Calculated properties

* N vacancy in a stack of orthorhombic Hf0.5Zr0.5O2 between TiN(111) electrodes with 5.6 more O per nm², 1.1 Å deep in the electrode from interface 1, site with 6 Ti nearest neighbours, areal density 6.3×10¹³ cm⁻²: hybrid DFT (HSE06) (remark: one site in one model; run without spin; only its sign was checked against measurements) ΔSBH for electrons (positive = increase in effective work function) 0.03 eV
* nitrogen on oxygen's site in a stack of monoclinic HfO2(010) sandwiched between TiN(001) electrodes with 7.5 more oxygen atoms per nm², 1.5 Å from the outermost electrode layer at interface 1, site with 1 Hf + 1 Ti nearest neighbours, areal density 9.4×10¹³ cm⁻²: hybrid DFT (HSE06) (remark: one site in one model; includes a wider rearrangement of the stack; only its sign was checked against measurements) ΔSBH for electrons (positive = increase in effective work function) 0.03 eV